With r²SCAN, we obtain for Rh Σ5 (001) twist GB (fcc) with Sn (solute swapped for a Rh atom 1.1 Å from the plane of the boundary, one per 0.72 nm² of boundary area) (remark: this method missed its lab check) a segregation energy relative to a substitutional site in bulk Rh (negative = favorable segregation) of -0.42 eV.